DFT results

Formula & System & Theory & Remark & Energy relative to the polar form [meV per 4-atom cell] \\
\hline
an SnS-type monolayer of SnTe & at +2% strain along the zigzag axis with the other axis held, in a form that is relaxed from a start with the two planes slid opposite ways, and the metals close together between the chalcogens, on the polar form's lattice & LDA & not checked against measurements; the gap closes, so it's sensitive to the k-mesh; it has no polar well & 299.91 \\
SnS-structured monolayer GeS & in a form that is relaxed from a start with the two planes slid opposite ways, and the metals close together between the chalcogens, on the polar form's lattice & r²SCAN+rVV10 & not checked against measurements & 54.77 \\
SnS-structured monolayer SnGeSeTe with Ge and Te uppermost and Sn and Se lowermost & undistorted form, lattice and atoms fully relaxed & r²SCAN+rVV10 & not checked against measurements & 44.93 \\
monolayer of SnS-type PbSnTe2 whose upper sublayer holds Sn and Te and whose lower sublayer holds Pb and Te & paraelectric phase, on the ferroelectric lattice & HSE06 on r²SCAN+rVV10 geometries & not checked against measurements & 7.88 \\
monolayer of SnS-type SnGeS2 whose upper sublayer holds Ge and S and whose lower sublayer holds Sn and S & paraelectric phase, on the ferroelectric lattice & LDA & not checked against measurements & 84.27 \\
monolayer of SnS-type PbSnSe2 whose upper sublayer holds Sn and Se and whose lower sublayer holds Pb and Se & diagonally polarized form, fully relaxed & r²SCAN & not checked against measurements & 7.59 \\
SnS-structured monolayer SnSiSSe with Si and Se uppermost and Sn and S lowermost & zigzag-direction polar variant, lattice of the polar phase & PBEsol & not checked against measurements & 55.89 \\
2D Ge2SSe (SnS prototype), top Ge+S, bottom Ge+Se & zigzag-direction polar variant, lattice of the polar phase & r²SCAN+rVV10 & not checked against measurements; the gap closes away from the polar form, so it's sensitive to the k-mesh & 725.94 \\
monolayer of SnS-type SnSiS2 whose upper sublayer holds Si and S and whose lower sublayer holds Sn and S & zigzag-direction polar variant, lattice of the polar phase & r²SCAN+rVV10 & not checked against measurements; the gap closes away from the polar form, so it's sensitive to the k-mesh & 881.08 \\
monolayer of SnS-type SiGeS2 whose upper sublayer holds Si and S and whose lower sublayer holds Ge and S & undistorted form, lattice and atoms fully relaxed & r²SCAN+rVV10 & not checked against measurements; the gap closes away from the polar form, so it's sensitive to the k-mesh & 406.42 \\
an SnS-type monolayer of PbTe & in a form with no polar shift, on its own relaxed lattice & r²SCAN+rVV10 & not checked against measurements; it has no polar well & 0.00 \\
SnS-structured monolayer SiS & diagonally polarized form, fully relaxed & r²SCAN+rVV10 & not checked against measurements; the gap closes away from the polar form, so it's sensitive to the k-mesh; the gap closes, so it's sensitive to the k-mesh & 416.97 \\